Computed values

| Compound | Space group | Case | Functional | Remark | Result |
|---|---|---|---|---|---|
| V_O near the orthorhombic Hf0.5Zr0.5O2(100)/amorphous Al2O3 interface | - | 2.1 Å into the orthorhombic Hf0.5Zr0.5O2 from interface 1, at a site bonded to 2 Hf + 1 Zr, Fermi level at the VBM of orthorhombic Hf0.5Zr0.5O2, against O2 molecules | HSE | one site in one model; not checked against measurements | E_form(q = +2) -2.32 eV; E_form(q = +1) 1.79 eV; E_form(q = 0) 6.22 eV; E_form(q = -1) 11.74 eV; E_form(q = -2) 16.88 eV |
| cubic aluminum arsenide | - | H(i)–H(i) center, charge 0, nearly D2d symmetry, atom: one of the defect's two H, with 1 H as neighbours | r²SCAN | - | maximum eigenvalue of the atom's 3×3 on-site Hessian block (all other atoms frozen) 29.4 eV/Å²; on-site IFC (intermediate axis, other atoms fixed) 1.62 eV/Å²; smallest eigenvalue of the on-site force-constant matrix with all other atoms held fixed 0.35 eV/Å²; harmonic zero-point energy difference (H minus D) 55 meV |
| bare β-Mo2N(001) | - | ordered monolayer of the phosphonic acid C4H11O3P (R-PO(OH)2 → RPO3H* + ½ H2, R = butyl), 3.69 molecules per nm², 2 per cell | BEEF-vdW on rev-vdW-DF2 geometries | not checked against measurements; r2SCAN+rVV10's magnetism here may be an artefact; the uncoated surface has a lower, rebuilt form; protons moved, so the layer isn't quite the equation's product | ΔE_rxn per molecule (vs uncoated surface + gas, negative if favourable) -2.91 eV |
| Co(0001) surface at 1/4 monolayer chlorine coverage | - | - | RPBE | the added element's arrangement is assumed | work function 4.94 eV |
| silicon-I | - | Co(i)–Zn(Si) center, most stable configuration of each charge state | HSE | the spin is unsure; a charge isn't stable at this strain | charge transition level ε(+1/0) relative to the VBM at -2% biaxial strain in the (001) plane, most favorable defect orientation -0.046 eV; charge transition level ε(+1/0) relative to the VBM at +2% biaxial strain in the (001) plane, most favorable defect orientation -0.106 eV; Fermi level above EV at which the stable charge state changes between +1 and 0, for the lowest-energy defect orientation at -1% strain under uniaxial stress along [110] -0.011 eV |
| Ge–H bond of GeH2(SiH3)–H, a SiGe cluster model, cleaved by HF2⁻ with NH4⁺ in water | - | direct mechanism with no adduct intermediate, 3 additional explicit waters, preformed etchant complex at 1 mol/L | ωB97M-V/C-PCM//B3LYP-D4 | this method missed its lab check; the change with temperature is unreliable; ωB97M-V's barriers for Ge and SiGe are far above those from measured etch rates | log10(k_Eyring/s⁻¹) per bond at 80 °C with 1 mol/L pre-associated etchant -8.3 |
| surface reaction PF2O_ads → PF2_ads + O_ads on single-crystal Rh(100) | - | - | harmonic transition-state theory on RPBE//rev-vdW-DF2 | - | log10 of the forward rate constant in s⁻¹ at 200 °C -0.7; log10 of the forward rate constant in s⁻¹ at 300 °C 1.7; log10 of the forward rate constant in s⁻¹ at 400 °C 3.4; common logarithm of the rate constant of the back reaction in s⁻¹ per site, at 300 °C and unit coverages 4.3 |
| hydroxylated monoclinic HfO2(-111), with 2.3 terminal OH and 2.3 bridging OH per nm² | - | surface O atom (bonded to 3 Hf, and to Ti of the adsorbate; 1.3 Å below the adsorbate-free surface's top heavy atom) beside the adsorbed product of the step O-Ti(OiPr)3* + H2O → O-Ti(OH)(OiPr)2* + iPrOH (earlier: Ti(OiPr)4 binds at O-H and loses OiPr as iPrOH), coverage 0.76 per nm² | HSE06 ΔSCF on r²SCAN+rVV10 geometries | its lab check passed, but had no case like this; the product may have lower forms | O 1s binding energy (referenced to the vacuum level of the adsorbate-free surface, calibrated to one measured line) 535.17 eV; XPS chemical shift of O 1s from the substrate component -0.03 eV |
| a-InGaZnO4 | - | In atom (neighbours O at 2.05, 2.08, 2.13, 2.15 and 2.20 Å; nearest metal Zn at 2.98 Å; 3.14 Å from the defect) at an O vacancy holding one H (charge 0; as H on metal; the missing O was bonded to 1 In, 1 Ga and 2 Zn; nearest metals Zn at 2.0 Å, Zn at 2.0 Å, Ga at 2.5 Å, In at 2.6 Å and Ga at 3.3 Å) | LAK on r²SCAN geometries | a learned potential made the glass; this form is never the stable one in HSE06 | site-projected s spin magnetisation (PAW sphere) 0.001 electrons; p-projected spin density integrated over the atomic PAW sphere 0.002 electrons; d-orbital spin population in the atom's PAW sphere 0.001 electrons |
| adsorbate-free Pd(111) | - | C atom (bonded to 3 H and C) of intact adsorbed EtOH, adsorption density 0.95 nm⁻² | r²SCAN ΔSCF on r²SCAN+rVV10 geometries | - | C 1s core-level binding energy (CLBE, Fermi-level reference, aligned to one measured peak) 284.26 eV |
| reaction SiI3N(C(CH3)(NCH(CH3)2))(CH(CH3)2)* → SiI2N(C(CH3)(NCH(CH3)2))(CH(CH3)2)* + I* on Ni/Si-terminated NiSi(010) (axes b < a < c) | - | - | harmonic transition-state theory on optB88-vdW//rev-vdW-DF2 | the same calculation in rev-vdW-DF2 missed its lab check on barriers; the surface itself rearranges | common logarithm of the rate constant of the back reaction in s⁻¹ per site, at 300 °C and unit coverages -8.9; log10 of the reactive sticking coefficient at 300 °C -0.8 |
| elementary step CH3CH2OH* ⟶ CH2CH2OH* + H* on a Ru(0001) surface precovered with 2,3-dimethylbutadiene at 1.3 nm⁻² | - | 1.59 nm² cell, dmbd: 2,3-dimethylbutadiene | harmonic transition-state theory on r²SCAN+rVV10//rev-vdW-DF2 | the same calculation in rev-vdW-DF2 missed its lab check on clean surfaces' barriers; any barrier to entering the layer is left out | decadic logarithm of the reactive sticking coefficient at 300 °C in the absence of blocking by the layer -1.5 |
| tetragonal rutile tin dioxide | - | Zn(Sn)–Zn(Sn) center, charge -3, spin 1/2, about Cs symmetry, nucleus: O with 1 Sn at 2.10 Å and 2 Zn at 2.15 to 2.21 Å, with the most spin | HSE | - | p-projected spin magnetization within the atom's PAW sphere 0.739 electrons |
| Pca2₁ HfO2 with Y on 12.5% and Mo on 6.25% of the cation sites | - | zero stress, one Hf26Y4Mo2O64 SQS supercell, coherent switching, oxygen moving across the cation planes, Pbcm pathway | GGA-PBEsol | not checked against measurements | transition-state energy for polarization switching, relative to the initial polar state 180.2 meV per formula unit; relative energy of the reversed state (initial state = 0, dopants not redistributed) 2.7 meV per formula unit; Ps along c (ΔP/2) 71.4 μC/cm² |
| α-alumina | - | point defect Al(i), net magnetization 1 μB (q = +2), 0 μB (q = +1) | DD-r²SCAN | one charge is never the lowest (negative U); such values missed their lab check | emission linewidth at 0 K for hole capture by the +1 charge state 0.86 eV |
| 4H-silicon carbide | #186 | Ge(Si)–Al(Si) center, 4H polytype, charge 0, spin 1/2, on the hexagonal site of Si and the hexagonal site of Si, about C1 symmetry, nucleus: Al with 4 C at 1.96 to 2.01 Å, part of the defect, 2.01 Å from the atom with the most spin | HSE | probably depends on the cell's size; the isotropic part lacks core polarization | ²⁷Al Fermi contact coupling A_iso -32.9 MHz; ²⁷Al anisotropic hyperfine constant b (A∥ = a + 2b) 7.59 MHz |